First-principles data

Task: estimate the r²SCAN+rVV10//rev-vdW-DF2 result for RhH(CO)4* → Rh(CO)4* + H* on Rh(111) precovered with 9.9 H/nm² (periodic surface cell of 1.01 square nanometres) (remark: the same calculation in rev-vdW-DF2 missed its lab check on clean surfaces' barriers; an adsorbed state may be short-lived; it may split as it lands; the slab's lower magnetic state isn't used).
Answer: activation barrier relative to the adsorbed reactant 0.02 eV

Q: What does RPBE//rev-vdW-DF2 give for the reaction Hf(MeCp)(NH3)* → Hf(NH3)* + (MeCp)* on Hf/N-terminated HfN(100) (remark: the saddle has no imaginary mode on a rigid slab; DFT didn't follow the whole path)?
A: The activation barrier relative to the adsorbed reactant is 1.44 eV.

Task: estimate the optB88-vdW//rev-vdW-DF2 result for the reaction SiH3N(CH3)2* → SiH2N(CH3)2* + H* on Si-terminated IrSi(011) (axes b < a < c) precovered with 7.6 Cl per nm² (1.57 nm² cell) (remark: the same calculation in rev-vdW-DF2 missed its lab check on clean surfaces' barriers; it may split as it lands; the layer rearranges into a higher form than its reference, and a lower one may exist).
Answer: activation barrier relative to the adsorbed reactant 0.63 eV

Task: estimate the RPBE//rev-vdW-DF2 result for dissociation of adsorbed Al(CH3)F into Al(CH3)* and F* on Al-terminated Ni2Al3(10-11).
Answer: activation barrier relative to the adsorbed reactant 0.32 eV